[r²SCAN] Zr6Pt7Ga16 (space group Fm-3m, cubic): shear elastic modulus = 53.3 GPa, Young's modulus = 141 GPa, Poisson ratio = 0.33, ρ = 10.5 g/cm3, bulk modulus B = 135 GPa, universal elastic anisotropy index = 0.02
[r²SCAN] CrNi2Rh5 (space group I4/mmm, tetragonal): computed VBM–CBM gap = 0.0 eV